{"compound": "Zr8Ge7MoO32", "space_group": "I-4", "method": "PBEsol", "max. atomic moment [μ_B]": 0.88, "saturation magnetisation μ_0M_s [T]": 0.00, "energy by which FM order is favored over the best competing order [meV per magnetic atom]": -3}